Calculated properties

Cu<sub>3</sub>Al<sub>5</sub> (P-6m2); EAM (force field); cell volume per atom 15 A^3/atom
VReS3Te (P3m1); rVV10; density of states N(E) averaged over approximately E<sub>F</sub> ± 0.2 eV 0.875 states/eV per atom; Hill shear modulus 30.29 GPa; Young's modulus (Voigt–Reuss–Hill average) 77.17 GPa; second-order elastic constant C<sub>11</sub> 148.6 GPa; second-order elastic constant C<sub>12</sub> 30.77 GPa; second-order elastic constant C<sub>13</sub> 28.23 GPa
Y3Au3Ag3Al2Ga (Imm2), +1.2% uniaxial strain along [001]; r2SCAN; cell volume per atom 20 A^3/atom
Cd3Sb2 (P-3m1), on the lattice of In3Sb2; HSE06; calculated bandgap 0.0 eV
In3AlSb3As (Pmm2); r2SCAN; E<sub>f</sub> -0.3 eV per atom
barium nickelate (P6<sub>3</sub>mc), +1% biaxial strain in the (0001) plane; PBEsol+DMFT; calculated bandgap 1.9 eV
YIrCoSi<sub>2</sub> (I-4m2); PBEsol+DMFT; largest long-lived d-shell local moment in the paramagnetic state 0.120 μ_B; largest instantaneous d-shell moment m<sub>inst</sub> 1.381 μ_B; mass enhancement m*/m 1.131
P<sub>8</sub>Se<sub>3</sub>S (Cm); vdW-DF3-opt2; cell volume per atom 21 A^3/atom
HfSnPtS<sub>6</sub> (P312); r2SCAN (remark: doubtful); electron effective mass m* 1.03 m₀
BaPtTlSn<sub>2</sub> (Imm2); MACE-MPA-0 (machine-learned potential); cell volume per atom 29 A^3/atom
Ta<sub>3</sub>VC<sub>4</sub> (Pm-3m); r2SCAN; ρ 12.47 g cm⁻³; average nearest-neighbor distance 2.202 Å; unit-cell parameter a 4.405 Å; mean interatomic distance between tantalum and its 6 nearest neighbouring atoms 2.202 Å; mean interatomic distance between vanadium and its 6 nearest neighbouring atoms 2.202 Å
GeN<sub>2</sub> (Pa-3), on the lattice of SiN2; HSE06; calculated bandgap 5.6 eV
In<sub>4</sub>PAs<sub>3</sub> (P-4m2); r²SCAN+D4; calculated bandgap 0.3 eV
Mg<sub>4</sub>SSe<sub>2</sub>Te (P-4m2); MN12-SX; calculated bandgap 2.8 eV
Al<sub>3</sub>BN<sub>3</sub>P (P3m1), on the lattice of Ga3BN3P; B3PW91; calculated bandgap 2.5 eV
A15 V3Si (Pm-3n), -1% uniaxial strain along [110]; HSE06; density of states N(E) averaged over approximately E<sub>F</sub> ± 0.2 eV 0.913 states/eV per atom; strain energy E<sub>s</sub> -1.909 meV/atom; σ<sub>uniaxial</sub> (tensile > 0) 0.102 GPa
ScZr<sub>2</sub>Al (P4/mmm); HSE06; cell volume per atom 21 A^3/atom
Ge2SSe3 (Cm), -2.4% biaxial strain in the (001) plane; HSE06+D3(BJ) (remark: without LO-TO splitting); highest phonon wavenumber at q = 0 (without LO–TO splitting) 432 cm-1
SbBiTeSe<sub>2</sub> (Cm); r²SCAN+D3(BJ); average first-shell bond length around the Bi site 2.792 Å
Sr<sub>2</sub>AgAs (R-3m); PBEsol; cell volume per atom 33 A^3/atom
Ta3Nb3As3Sb2P (C2), at 6 GPa; PBEsol; minimum optical phonon frequency ω<sub>min</sub> at the Γ point (imaginary modes negative) 84.15 cm-1
beta-cobalt aluminide, +3% biaxial strain in the (111) plane, other dimensions held; MACE-MPA-0 (machine-learned potential) (remark: without LO-TO splitting); highest phonon wavenumber at q = 0 (without LO–TO splitting) 272 cm-1
Hf<sub>2</sub>ZrCN<sub>2</sub> (I4/mmm); PBEsol; second-order elastic constant C<sub>33</sub> 558.6 GPa; second-order elastic constant C<sub>44</sub> 159.0 GPa; ħω_p (directional average) 6.530 eV; Drude ħω_p (ab-plane component) 7.285 eV; c-axis Drude plasma frequency 4.667 eV; bulk resistivity × MFP, directional mean 10.50 10⁻¹⁶ Ω m²
Y<sub>6</sub>C<sub>2</sub>NO<sub>3</sub> (C2/m), at 6 GPa; r2SCAN; cell volume per atom 14 A^3/atom
ceria (CeO<sub>2</sub>), -2.4% biaxial strain in the (001) plane; PBEsol; ρ 7.484 g cm⁻³; average nearest-neighbor distance 2.316 Å; minimum distance from O to its nearest neighbors 2.316 Å; maximum first-shell O–neighbour separation r<sub>max</sub> 2.316 Å; ε<sub>⊥</sub> (normal to the (001) plane) 1.576 %; vs experiment: unstrained CeO2 (cubic, Fm-3m): density = 7.28 g/cm³ (theoretical density)
Mo<sub>2</sub>ReSSe<sub>5</sub> (Cm), -2.4% biaxial strain in the (001) plane, other dimensions held; r²SCAN+D3(BJ); average nearest-neighbor distance 2.445 Å; minimum distance from S to its nearest neighbors 2.354 Å; maximum first-shell S–neighbour separation r<sub>max</sub> 2.379 Å
Sc3CoPd2 (P4/mmm); TASK; net magnetic moment μ 0.1 μ_B/atom
CrTaAs<sub>2</sub> (P-3m1); LDA (remark: doubtful: it includes the strain energy of another functional's geometry); E<sub>f</sub> -0.2 eV per atom
calcium tungstate (I4<sub>1</sub>/a); HSE06+BSE; lowest direct exciton binding energy 1.441 eV; energy of the first bright exciton 4.562 eV; n at 589 nm including e–h interaction 2.035; vs experiment: refractive index = 1.918 (scheelite, at 589 nm)
CsHO (Cmc2<sub>1</sub>), +1.5% biaxial strain in the (001) plane; HSE06; calculated direct gap E<sub>g</sub>,dir 5.192 eV; strain energy E<sub>s</sub> 0.390 meV/atom; average in-plane stress (tensile positive) 0.256 GPa
Hf<sub>6</sub>AuSn (Pm-3); LDA; density of states N(E) averaged over approximately E<sub>F</sub> ± 0.4 eV 0.840 states/eV per atom
MgGa2SnN4 (I-42m); HSE12s; cell volume per atom 12 A^3/atom